Calculated properties

At the harmonic transition-state theory on optB88-vdW//rev-vdW-DF2 level, the reaction Ru(C2H5)Cp(CO)2* → Ru(C2H4)Cp(CO)2* + H* on Ru(0001) (remark: the same calculation in rev-vdW-DF2 missed its lab check on barriers) shows a log10(k$_{f}$/s⁻¹) at 200 °C of 6.4, a log10(k$_{f}$/s⁻¹) at 300 °C of 7.6, a log10(k$_{f}$/s⁻¹) at 400 °C of 8.4, a common logarithm of the rate constant of the back reaction in s⁻¹ per site, at 300 °C and unit coverages of -6.2 and a base-10 logarithm of the reactive sticking coefficient at 300 °C of 0.0.
According to harmonic transition-state theory on r2SCAN+rVV10//rev-vdW-DF2, the elementary step P2* → 2P* on the Mo(321) surface (remark: the same calculation in rev-vdW-DF2 missed its lab check on barriers; no saddle, as the path falls straight to the products) has a log10(k$_{f}$/s⁻¹) at 200 °C of 11.1, a log10(k$_{f}$/s⁻¹) at 300 °C of 11.4, a log10(k$_{f}$/s⁻¹) at 400 °C of 11.6 and a common logarithm of the rate constant of the back reaction in s⁻¹ per site, at 300 °C and unit coverages of -3.2.